Simulation summary

| Compound | Symmetry | Method | Result |
|---|---|---|---|
| AuGeTe | P2₁3, #198 | r²SCAN | spin polarization of the current (negative for minority spin) 0.00 %; smallest principal value of the plasma frequency tensor 3.56 eV; ħω_p (largest principal component) 3.56 eV; resistivity–MFP product 21.8 10⁻¹⁶ Ω m²; best-axis resistivity scaling figure of merit ρ_0 × λ 21.8 10⁻¹⁶ Ω m²; resistivity scaling figure of merit ρ_0 × λ (worst axis) 21.8 10⁻¹⁶ Ω m² |
| Be₂PbGeAs₄ | I4̄, #82 | r²SCAN | average volume per atom 21.5 Å^3/atom |
| BaCdBi₂ | I4/mmm, #139 | r²SCAN+rVV10 | G-modulus 23 GPa; Young's modulus 57 GPa |
| BiInTe | P3̄m1, #164 | HSE | E_form -0.28 eV per atom |